| Formula | Space group | Case | Functional | out-of-plane strain normal to (0001) [%] |
|---|---|---|---|---|
| HfTi$_{2}$Te$_{6}$ | P-31m | -2.4% biaxial strain parallel to (0001) | r2SCAN+D3(BJ) | 2.130 |